Calculated properties

the reaction Al(CH3)3* → Al(CH3)2* + CH3* on Al-terminated RuAl(100) precovered with 3.1 (Cp) per nm², 1.61 nm² cell; harmonic transition-state theory on RPBE//rev-vdW-DF2 (remark: an adsorbed state may be short-lived; the barrier may be far too high, as the path may not begin at the reactant's lowest pose); log10 of the reverse rate constant in s⁻¹ at 300 °C, per site at unit coverages: -6.3
reaction Zn(iPr-amd)(C2H5)* → Zn(iPr-amd)* + C2H5* on Co(0001), iPr-amd: N,N'-diisopropylacetamidinate; harmonic transition-state theory on RPBE//rev-vdW-DF2; log10 of the reverse rate constant in s⁻¹ at 300 °C, per site at unit coverages: 7.2; log10 of the reactive sticking coefficient at 300 °C: -18.5